DFT results

BEEF-vdW run on L10 AuCu (P4/mmm), Ti substituting for Cu, 1 in 16 finished: ΔE_sub = -0.6 eV
HSE06 run on Li2Ba2ZrS5 (C2/m, monoclinic) finished: calculated smallest valence-to-conduction band gap at the same k-point = 2.246 eV
PBEsol run on CdHg7S3Te5 (P1, triclinic), neutral Hg vacancy (site 4 of 7), vs. pure elements, 32 atoms/cell finished: E_form = 1.6 eV
TM run on ordered Sn0.125Ge0.25Si0.625 (P1, triclinic), P at the Si position (site 4 of 5), 1/30 substitution finished: calculated gap between the highest occupied and lowest unoccupied levels = 0.000 eV